Calculated properties

Q: What does rev-vdW-DF2 give for the band of the Si-O stretch of O bonded to Hf and Si (mixed with the Si-O stretch of OH bonded to Si; motion of the slab's own bonds; one mode per cell) at the reacting site before the step O-H* + O-Hf(C5H5)(NMe2)2* → (O)2Hf(C5H5)(NMe2)* + HNMe2 (earlier: HfCp(NMe2)3 binds at O-H and loses NMe2 as HNMe2) on amorphous SiO2 with 4.1 OH per nm² (1.5 nm² cell) (remark: not checked against measurements; one small patch, and a learned potential made the glass)?
A: The infrared intensity (per cell, field normal to the surface) is 41 km/mol.

Q: What does rev-vdW-DF2 give for the band of the rock of SiH2 bonded to Cl and Si (mixed with the motion of the slab's own bonds; one mode per cell) at the reacting site after the step SiH2Cl2(g) → SiH2Cl* + Cl* (at the two atoms of one dimer (bare Si and bare Si)) on Si(001)-(2×1):H surface (termination intact outside the sites involved) (2.4 nm² surface cell) (remark: not checked against measurements; the product may have lower forms)?
A: The infrared intensity (per cell, field normal to the surface) is 0.7 km/mol.